First-principles data

1. chalcopyrite MgSiAs2: rVV10 formation energy -0.30 eV/atom
2. GeSi6C7 [R3m]: GGA-PBE formation energy -0.17 eV/atom
3. YInN2 [P4/nmm]: WC (remark: doubtful: it includes the strain energy of another functional's geometry) formation energy -0.87 eV/atom
4. Fe3Co6InAl2 [Immm]: RPBE (remark: doubtful: it includes the strain energy of another functional's geometry) formation energy -0.15 eV/atom
5. InGa2AlO6 [Cm]: revPBE (remark: doubtful: it includes the strain energy of another functional's geometry) formation energy -1.87 eV/atom
6. TiNbRu4PtAl3 [Amm2]: GGA-PBEsol formation energy -0.69 eV/atom
7. Pd2GeAl [C222, orthorhombic]: SevenNet-l3i5 (machine-learned potential) formation energy -0.49 eV/atom
8. YAlS3 (yttrium aluminum sulfide) [Imma, orthorhombic]: SevenNet-0 (machine-learned potential) formation energy -1.43 eV/atom
9. SrCl2 (strontium chloride) [I41/amd, tetragonal]: PBE+D3(BJ) formation energy -2.54 eV/atom; vs expt.: SrCl2 (cubic, Fm-3m): formation enthalpy = -828.9 kJ/mol (298 K)
10. Fe3Pt4Ni5 intermetallic [Amm2, orthorhombic]: GGA-PBEsol formation energy -0.15 eV/atom
11. CaCdAsCl [P-6m2, hexagonal]: GGA-PBEsol formation energy -1.07 eV/atom
12. V2S5 (vanadium sulfide) [Cmmm, orthorhombic], optimized from a Cmmm geometry: PET-OMat-S (machine-learned potential) formation energy -0.39 eV/atom
13. HfWN2 (hafnium tungsten nitride) [P-6m2, hexagonal]: PET-OMAD-S (machine-learned potential) formation energy -1.00 eV/atom
14. MgSiN2 [R-3m]: revPBE formation energy -0.74 eV/atom
15. TaTiRe2 [P2/m]: GGA-PBE formation energy -0.26 eV/atom
16. Ti3Nb3Al2C4 [P3m1]: SCAN (remark: doubtful: it includes the strain energy of another functional's geometry) formation energy -0.79 eV/atom